- BiGaSe2Te, sheet, on the lattice of BiSbSe2Te: PBEsol mean NN distance 2.713 Å, vertical distance between the top and bottom atoms 6.714 Å, average distance from the Ga site to its 6 nearest neighbors 2.816 Å
- Ge1 Si1 W1 in I4mm, under +1.12% shear between [100] and [001]: PBEsol mean NN distance 2.623 Å, minimum first-shell coordination distance d_min of W 2.621 Å, maximum first-shell W–neighbour separation r_max 2.728 Å
- ordered AlSe0.5S0.5, atomically thin sheet, ε_biax = +1.5% in plane: PBEsol mean NN distance 2.398 Å, vertical distance between the top and bottom atoms 4.788 Å, minimum first-shell coordination distance d_min of S 2.355 Å, maximum first-shell S–neighbour separation r_max 2.355 Å
- C1 Cr1 N1 Ti1 in R3m, ε_biax = -3% in the (0001) plane, all other strains zero: PBEsol mean NN distance 2.007 Å, minimum first-shell coordination distance d_min of N 2.050 Å, maximum first-shell N–neighbour separation r_max 2.061 Å